We ran B3PW91 on La$_2$O$_6$SrTi (C2/m) and found that its theoretical band-gap energy is 4.9 eV.